Calculated properties

Formula; Symmetry; System; Method; Remark; Result
Pt2Ni2GeSi3; Pm; +1.6% biaxial strain in the (100) plane, other dimensions held; DFT-PBEsol; doubtful; E_strain 8.231 meV per atom
SnSi3; R3m; +1.5% uniaxial strain along [11-20]; PET-OMAD-S (machine-learned potential); -; "E_strain 1.428 meV per atom; uniaxial stress σ (positive in tension) 1.332 GPa"
InGaN2; R3m; -1.2% biaxial strain in the (0001) plane; DFT-PBE; -; "E_strain 3.832 meV per atom; average of the two in-plane principal stresses (tension taken as positive) -3.634 GPa"
SnPtS2Se2; -; sheet, +2% uniaxial strain in its plane, at right angles to a shortest lattice vector, other dimensions held; MACE-MPA-0+D3(BJ) (machine-learned potential); -; "E_strain 3.488 meV per atom; uniaxial stress (tension positive) 1.427 N/m"
In2PAs; P-4m2; under biaxial strain of -0.5% in the (001) plane; DFT-PBEsol; -; "E_strain 0.455 meV per atom; average of the two in-plane principal stresses (tension taken as positive) -0.419 GPa"
Mg6CdZnO8; P4/mmm; +2% uniaxial strain along [001]; DFT-PBEsol; -; "E_strain 2.351 meV per atom; uniaxial stress σ (positive in tension) 3.849 GPa"
Ca2SrF6; I4/mmm; +3% uniaxial deformation along [100]; PET-OMAD-S (machine-learned potential); -; "E_strain 3.618 meV per atom; uniaxial stress σ (positive in tension) 2.681 GPa"
MoHfAg2F12; Cmmm; +2% uniaxial deformation along [010]; rev-vdW-DF2; -; "E_strain 0.178 meV per atom; uniaxial stress σ (positive in tension) 0.287 GPa"